| crystal | symmetry | functional | mean Ca Bader volume [Å^3] | mean Fe Bader volume [Å^3] | mean As Bader volume [Å^3] |
|---|---|---|---|---|---|
| CaFe6As4 | P-6m2 | DFT-r2SCAN | 12.6 | 12.1 | 20.4 |